PBEsol gives Hg2STe (space group P-4m2) ((001) biaxial strain, ε = +1%) a softest optical mode frequency at q = 0 (negative if unstable) of 20.14 cm-1.